In4Al2P3As3 (P3m1) (on the lattice of In4Ga2P3As3) was studied in DFT-PBEsol, where its bulk elastic modulus equals 66 GPa.
Y2Mg (I4/mmm) (using the MgLa2 cell parameters) was studied in DFT-HSE06, where its bulk elastic modulus equals 25 GPa.